DFT results

The neutral point defect V_Si (site 3 of 10) in GeCSi₁₀ (P1, no. 1) (36-atom supercell, referenced to the pure elements) was studied in GGA-PBE, where its formation enthalpy equals 2.72 eV.
A neutral Ta vacancy in θ-TaN (P-6m2) (36-atom cell, Ta-rich) was studied in PET-OMat-S (machine-learned potential), where its formation enthalpy equals 2.31 eV.